{"compound": "RuSi₂", "space_group": "Cmce, no. 64", "method": "DFT-r2SCAN", "elastic tensor component C44 [GPa]": 115, "elastic tensor component C55 [GPa]": 130, "elastic tensor component C66 [GPa]": 139}
{"compound": "Bi₂OSe₂", "space_group": "P4/nmm, no. 129", "method": "r²SCAN+rVV10", "elastic tensor component C11 [GPa]": 129, "elastic tensor component C12 [GPa]": 68.8, "elastic tensor component C13 [GPa]": 38.2, "elastic tensor component C33 [GPa]": 74.5, "elastic tensor component C44 [GPa]": 10.1, "elastic tensor component C66 [GPa]": 74.8}
{"compound": "MnPdRhSe₄", "space_group": "Cm, no. 8", "method": "DFT-r2SCAN", "elastic tensor component C44 [GPa]": 34.6, "elastic tensor component C55 [GPa]": 28.8, "elastic tensor component C66 [GPa]": 24.3, "elastic tensor component C15 [GPa]": -12.5, "elastic tensor component C25 [GPa]": -0.8, "elastic tensor component C35 [GPa]": -6.9}
{"compound": "LiH₂F₃", "space_group": "Pnma, no. 62", "method": "r²SCAN+rVV10", "elastic tensor component C44 [GPa]": 7.0, "elastic tensor component C55 [GPa]": 21.2, "elastic tensor component C66 [GPa]": 19.1}
{"compound": "Mn₂Fe", "space_group": "C2/c, no. 15", "method": "DFT-r2SCAN", "elastic tensor component C11 [GPa]": 150, "elastic tensor component C12 [GPa]": 80.9, "elastic tensor component C13 [GPa]": 15.5, "elastic tensor component C22 [GPa]": 203, "elastic tensor component C23 [GPa]": 7.9, "elastic tensor component C33 [GPa]": 221}
{"compound": "Pt₅GaSn", "space_group": "P4/mmm, no. 123", "method": "DFT-r2SCAN", "elastic tensor component C11 [GPa]": 256, "elastic tensor component C12 [GPa]": 174, "elastic tensor component C13 [GPa]": 163, "elastic tensor component C33 [GPa]": 265, "elastic tensor component C44 [GPa]": 85.3, "elastic tensor component C66 [GPa]": 101}
{"compound": "Mg5WIr6", "space_group": "Immm", "method": "DFT-r2SCAN", "elastic tensor component C44 [GPa]": 119, "elastic tensor component C55 [GPa]": 68.6, "elastic tensor component C66 [GPa]": 115}
{"compound": "Ba₃Zn₂As₂P₂", "space_group": "C2/m, no. 12", "method": "r²SCAN+rVV10", "elastic tensor component C44 [GPa]": 39.0, "elastic tensor component C55 [GPa]": 30.8, "elastic tensor component C66 [GPa]": 28.6, "elastic tensor component C15 [GPa]": 4.8, "elastic tensor component C25 [GPa]": 2.2, "elastic tensor component C35 [GPa]": 5.2}
{"compound": "Mg3HfTi2N6", "space_group": "C2/m", "method": "DFT-r2SCAN", "elastic tensor component C46 [GPa]": -24.1}
{"compound": "CoCrSbO₆", "space_group": "P4₂nm, no. 102", "method": "r²SCAN+U", "elastic tensor component C11 [GPa]": 290, "elastic tensor component C12 [GPa]": 189, "elastic tensor component C13 [GPa]": 147, "elastic tensor component C33 [GPa]": 475, "elastic tensor component C44 [GPa]": 92.0, "elastic tensor component C66 [GPa]": 232}
{"compound": "OsGa₃", "space_group": "P4₂/mnm, no. 136", "method": "DFT-r2SCAN", "elastic tensor component C11 [GPa]": 240, "elastic tensor component C12 [GPa]": 97.2, "elastic tensor component C13 [GPa]": 95.0, "elastic tensor component C33 [GPa]": 182, "elastic tensor component C44 [GPa]": 90.5, "elastic tensor component C66 [GPa]": 95.6}
{"compound": "Sm2Mo4O15", "space_group": "P-1", "method": "DFT-r2SCAN", "elastic tensor component C11 [GPa]": 89.1, "elastic tensor component C12 [GPa]": 39.3, "elastic tensor component C13 [GPa]": 42.4, "elastic tensor component C22 [GPa]": 111, "elastic tensor component C23 [GPa]": 41.1, "elastic tensor component C33 [GPa]": 124}
{"compound": "CaMn₃O₆", "space_group": "P2₁/c, no. 14", "method": "r²SCAN+U", "elastic tensor component C11 [GPa]": 361, "elastic tensor component C12 [GPa]": 79.6, "elastic tensor component C13 [GPa]": 78.3, "elastic tensor component C22 [GPa]": 179, "elastic tensor component C23 [GPa]": 77.7, "elastic tensor component C33 [GPa]": 243}
{"compound": "YPt₃Zn₂", "space_group": "P6/mmm, no. 191", "method": "DFT-r2SCAN", "elastic tensor component C11 [GPa]": 278, "elastic tensor component C12 [GPa]": 96.9, "elastic tensor component C13 [GPa]": 110, "elastic tensor component C33 [GPa]": 294, "elastic tensor component C44 [GPa]": 63.6}
{"compound": "VCo₅", "space_group": "Cmmm, no. 65", "method": "DFT-r2SCAN", "elastic tensor component C11 [GPa]": 251, "elastic tensor component C12 [GPa]": 155, "elastic tensor component C13 [GPa]": 152, "elastic tensor component C22 [GPa]": 281, "elastic tensor component C23 [GPa]": 143, "elastic tensor component C33 [GPa]": 249}
{"compound": "PuOF", "space_group": "P4/nmm", "method": "DFT-r2SCAN", "elastic tensor component C11 [GPa]": 198, "elastic tensor component C12 [GPa]": 97.5, "elastic tensor component C13 [GPa]": 75.3, "elastic tensor component C33 [GPa]": 207, "elastic tensor component C44 [GPa]": 35.1, "elastic tensor component C66 [GPa]": 78.1}